Calculated properties

Task: estimate the DFT-HSE06 result for ordered GaSe0.5S1.5 (P1) (remark: doubtful).
Answer: GaSe2–GaS2 mixing energy (P1 endmembers as reference) -11.29 meV/atom